Calculated properties

orthorhombic Pd₄Ag₅ [Immm], +3% biaxial strain in the (100) plane; HSE06; calculated E_g 0.00 eV
monoclinic ordered Mg₀.₅Zn₀.₃₇₅Cd₀.₁₂₅S [C2]; HSEsol; calculated E_g 3.54 eV